wurtzite-structure GaN with 16.7% of its cation sites occupied by In, (0001) film at +2% biaxial strain, one quasi-random Ga40In8N48 cell by r2SCAN+rVV10 => density 6.172 g/cm³, effective polar phonon frequency (perpendicular to c) 507 cm-1, effective polar phonon frequency (along c) 494 cm-1
4H-SiC(0001), with one OH on each top Si atom, etch step (*C)3Si(OH) + HF(g) → (*C)2SiF(OH) + *CH (HF breaking the Si-C back bond), 0.98 nm² cell by r2SCAN+rVV10 (remark: on the hexagonally stacked one of this polytype's two terraces) => highest occupied level of the slab (before the step, relative to vacuum) -5.79 eV, lowest unoccupied level of the slab (before the step, relative to vacuum) -3.01 eV, change in the cell's outward dipole (at the transition state, from the surface before the step) -0.03 e Å
amorphous InGaZnO4 (a-InGaZnO4), Zn atom (neighbours O at 2.07, 2.08, 2.10 and 2.15 Å; H at 1.65 Å; nearest metal Zn at 2.74 Å; 1.65 Å from the defect) at an O vacancy holding one H (charge 0; as H on metal; the missing O was bonded to 1 In and 3 Zn; nearest metals In at 1.6 Å, Zn at 2.2 Å, Zn at 2.3 Å, Zn at 3.0 Å and In at 3.2 Å) by r²SCAN (remark: not checked against measurements; a learned potential made the glass; it may ionize in a larger cell; the isotropic part lacks core polarization; this form is never the stable one in HSE06) => isotropic ⁶⁷Zn hyperfine coupling 218 MHz, principal ⁶⁷Zn hyperfine value (smallest in size) 210 MHz, principal ⁶⁷Zn hyperfine value (middle in size) 213 MHz, principal ⁶⁷Zn hyperfine value (largest in size) 230 MHz
zincblende gallium(III) arsenide in #216, interstitial Pt by r²SCAN => distance from the Pt atom to its nearest neighbour, Ga (charge 0) 2.40 Å
clean tungsten (110) surface, reaction Ru(tmm)(CO)3 → C7H5O3Ru* + H* (by C-H scission; Ru(tmm)(CO)3 = tricarbonyl(trimethylenemethane)ruthenium) at a full inhibitor layer of butanethiol (bound by BuSH → C4H9* + S* + ½ H2; 2.7 per nm²), 1.48 nm² cell, gas at 10 Pa by transition-state theory on rev-vdW-DF2//r2SCAN+rVV10 (remark: not checked against measurements; an unconfirmed saddle; assumes that the H is carried off; the inhibitors move aside, over an unknown barrier; with estimated vibrations) => log10 of the net rate per site in s⁻¹, ignoring competing reactions (150 °C) -8.4, log10 of the net rate per site in s⁻¹, ignoring competing reactions (250 °C) -7.4, log10 of the net rate per site in s⁻¹, ignoring competing reactions (350 °C) -6.7
additional iridium atom in the amorphous Ru72B28 matrix, relaxed from the largest voids, mean over sites by r²SCAN (remark: a learned potential made the glass) => Bader charge of Ir (at rest) -0.45 e, Bader volume of Ir (at rest) 15.8 Å³, magnetic moment of Ir (at rest) 0.0 μB, distance from Ir to its nearest atom (at rest) 2.12 Å
HCl-dosed m-HfO2(-111), initially clean, at an uptake of 1.5 HCl nm⁻², 1.31 nm² cell by HSE06//r2SCAN+rVV10 => shift of the vacuum level from the unmodified surface (against the potential deep in the slab) 0.08 eV
gas-phase [SiCl(CH3)3···Si(OH)(OSiH3)3]‡ transition state en route to Si(CH3)3(OSi(OSiH3)3) + HCl, singlet path; second reactant: a molecular model of a lone silanol; surface modeled: silica by ωB97X-D3(BJ) => H-Cl distance (forming bond) 2.00 Å, H-Cl Mayer bond order (forming bond) 0.16
IrAl in Pm-3m, interstitial F, most stable site, F next to 2 Al and 2 Ir, F taken from F2 gas by r²SCAN (remark: not checked against measurements; the real crystal is probably full of vacancies, unlike this ideal one) => solution energy (without zero-point energy) 1.97 eV, solution energy (with zero-point energy) 2.01 eV
anatase TiO2 co-doped with 1 Ga substituting for Ti and 1 interstitial H per 16 formula units, lowest arrangement found, stress-free, space group P1 by DD-PBE0 on r2SCAN+rVV10 geometries (remark: not checked against measurements) => computed band gap 3.56 eV
atomic N adsorbed on TiN(111), with a full layer of O in the places of the next N, coverage 1.08 per nm² by rev-vdW-DF2 (remark: an idealized termination; a bond of the surface opens) => shortest bond from adsorbate N to surface Ti 1.98 Å
β-Si3N4(0001) surface with 6.0 NH2 and 6.0 NH groups per nm², etch step (*N)2(*NH)Si(NH2) + HF(g) → (*N)2SiF(NH2)···*NH2 (HF adding across the Si-N back bond (to *NH), with a neighbouring group of the surface as the proton's relay), 1.50 nm² cell by transition-state theory on HSE06-D3(BJ)//r2SCAN+rVV10 (remark: r2SCAN+rVV10 missed its lab check on barriers) => log10 of the rate of crossing the barrier in s⁻¹ (from the gas at 1 Torr, per free site, 250 °C) -5.4, log10 of the rate of crossing the barrier in s⁻¹ (from the gas at 1 Torr, per free site, 600 °C) -2.4, log10 of the rate constant of crossing the barrier in s⁻¹ (from the adsorbed state, 25 °C) -12.5, log10 of the rate constant of crossing the barrier in s⁻¹ (from the adsorbed state, 250 °C) -1.9, log10 of the rate constant of crossing the barrier in s⁻¹ (from the adsorbed state, 600 °C) 3.8
amorphous In-Zn oxide (In:Zn = 1:5), O atom (bonded to 1 In and 3 Zn; 3.90 Å from the defect) at an O vacancy (charge +2; the missing O was bonded to 4 Zn; nearest metals Zn at 1.9 Å, Zn at 2.3 Å, Zn at 2.3 Å, Zn at 2.6 Å and Zn at 3.1 Å) by r²SCAN (remark: such values missed their lab check; a learned potential made the glass; the sign means little, as η is near 1) => quadrupole coupling C_Q of ¹⁷O -1.94 MHz, field-gradient asymmetry η 0.98
a-InZnO (In:Zn = 5:1), O atom (bonded to 3 In; to 4 In without the defect; 3.23 Å from the defect) at interstitial H (charge +1; as a hydroxyl; nearest metals Zn at 2.2 Å, In at 2.5 Å, In at 2.5 Å, Zn at 2.7 Å and In at 2.8 Å) by LAK on r2SCAN geometries (remark: such values missed their lab check; a learned potential made the glass) => quadrupole coupling C_Q of ¹⁷O 4.84 MHz
dried a-SiO2 slab with a free OH coverage of 1.4 nm⁻² and strained Si exposed at the surface, C atom (in C4H10O3P; bonded to 2 H, C and P) of reacted BuPO3H2 (split into C4H10O3P (on Si) and H (on O)), coverage 0.69 per nm² by r2SCAN+rVV10 (remark: one small patch, and a learned potential made the glass; the surface is metastable, as it has a lower form; other products may be lower) => bond length C-H 1.09 Å, bond length C-C 1.53 Å, bond length C-P 1.78 Å, height above the adsorbate-free surface's top heavy atom 2.5 Å
gaseous NbF4(NHMe), name: tetrafluoro(methylamido)niobium by r2SCAN-D4//ωB97X-D3(BJ) (remark: not checked against measurements) => vertical ionization energy 10.07 eV, vertical electron affinity 0.80 eV, adiabatic electron affinity 1.34 eV, anion vertical detachment energy 1.76 eV